First-principles data

Formula; Symmetry; System; Functional; Remark; Result
Ta3Co5; #65; under 4 GPa pressure; r2SCAN; -; V/N 13 Å^3/atom
CMn2; #12; 90° spiral magnetic order; AM05; doubtful: it includes the strain energy of another functional's geometry; energy relative to the solution from a ferromagnetic initial guess 37.93 meV per Mn atom